Computed values

Within r2SCAN, YF₃ (space group P3̄c1) is found to have a lattice thermal conductivity in its best direction at 300 K by the Boltzmann equation in r2SCAN of 2.03 W/(m K).

ZrS₃ (space group P2₁/m) was studied in r2SCAN+rVV10, where its lattice thermal conductivity in its best direction at 300 K by the Boltzmann equation in r2SCAN equals 23.22 W/(m K).

scheelite-type KTcO₄ was studied in r2SCAN, where its lattice thermal conductivity in its best direction at 300 K by the Boltzmann equation in r2SCAN equals 0.91 W/(m K).

Cu3Ga3SnSe8 (space group P-4) (temperature: 300) was studied in r2SCAN, where its lattice thermal conductivity in its best direction at 300 K by the Boltzmann equation in r2SCAN equals 5.31 W/(m K), its mean lattice thermal conductivity with one isotope of each element at 300 K by the Boltzmann equation in r2SCAN equals 5.30 W/(m K), its share of the heat-carrying phonons' scattering that is by four-phonon collisions at 300 K by the Boltzmann equation in r2SCAN equals 10.3 %, its free path beyond which half of the heat is carried at 300 K by the Boltzmann equation in r2SCAN equals 147.8 nm, its lattice thermal conductivity along a at 300 K by the Boltzmann equation in r2SCAN equals 5.31 W/(m K) and its lattice thermal conductivity along b at 300 K by the Boltzmann equation in r2SCAN equals 5.31 W/(m K).

Within r2SCAN, Ga₂GeO₅ (space group I4₁/amd) is found to have a lattice thermal conductivity in its best direction at 300 K by the Boltzmann equation in r2SCAN of 5.53 W/(m K).

In₂GaAs₃ (space group I4̄m2) was studied in r2SCAN+rVV10, where its lattice thermal conductivity in its best direction at 300 K by the Boltzmann equation in r2SCAN equals 18.57 W/(m K).

Within r2SCAN, Tb₇RhBr₁₂ (space group R3̄) is found to have a lattice thermal conductivity in its best direction at 300 K by the Boltzmann equation in r2SCAN of 0.58 W/(m K).

CuIn₂PS₂ (space group I4̄m2) was studied in r2SCAN+rVV10, where its lattice thermal conductivity in its best direction at 300 K by the Boltzmann equation in r2SCAN equals 9.91 W/(m K).

Within r2SCAN, geikielite (MgTiO₃) is found to have a lattice thermal conductivity in its best direction at 300 K by the Boltzmann equation in r2SCAN of 12.27 W/(m K).

orthorhombic MgGeN₂ was studied in r2SCAN, where its lattice thermal conductivity in its best direction at 300 K by the Boltzmann equation in r2SCAN equals 67.66 W/(m K).

Within r2SCAN, Sr₂SnO₄ (space group Pbam) (temperature: 300) is found to have a lattice thermal conductivity in its best direction at 300 K by the Boltzmann equation in r2SCAN of 11.93 W/(m K), a mean lattice thermal conductivity with one isotope of each element at 300 K by the Boltzmann equation in r2SCAN of 9.08 W/(m K), a share of the heat-carrying phonons' scattering that is by four-phonon collisions at 300 K by the Boltzmann equation in r2SCAN of 4.7 %, a free path beyond which half of the heat is carried at 300 K by the Boltzmann equation in r2SCAN of 55.6 nm, a lattice thermal conductivity along a at 300 K by the Boltzmann equation in r2SCAN of 6.86 W/(m K) and a lattice thermal conductivity along b at 300 K by the Boltzmann equation in r2SCAN of 8.28 W/(m K).

Within r2SCAN, chalcopyrite MgGeP₂ is found to have a lattice thermal conductivity in its best direction at 300 K by the Boltzmann equation in r2SCAN of 25.82 W/(m K).

CaMg₁₄ZnO₁₆ (space group I4/mmm) was studied in r2SCAN, where its lattice thermal conductivity in its best direction at 300 K by the Boltzmann equation in r2SCAN equals 17.29 W/(m K).

HgCd₂Se₃ (space group Cc) was studied in r2SCAN+rVV10, where its lattice thermal conductivity in its best direction at 300 K by the Boltzmann equation in r2SCAN equals 0.81 W/(m K).

SrWN₃ (space group P2₁/c) (temperature: 300, grain: 20) was studied in r2SCAN+rVV10, where its lattice thermal conductivity in its best direction at 300 K by the Boltzmann equation in r2SCAN equals 5.00 W/(m K), its mean lattice thermal conductivity with one isotope of each element at 300 K by the Boltzmann equation in r2SCAN equals 4.09 W/(m K), its share of the heat-carrying phonons' scattering that is by four-phonon collisions at 300 K by the Boltzmann equation in r2SCAN equals 6.8 %, its free path beyond which half of the heat is carried at 300 K by the Boltzmann equation in r2SCAN equals 19.7 nm, its lattice thermal conductivity along a at 300 K by the Boltzmann equation in r2SCAN equals 3.98 W/(m K) and its lattice thermal conductivity along b at 300 K by the Boltzmann equation in r2SCAN equals 3.36 W/(m K).

Ag₂CdGeS₄ (space group Pna2₁) was studied in r2SCAN, where its lattice thermal conductivity in its best direction at 300 K by the Boltzmann equation in r2SCAN equals 0.53 W/(m K).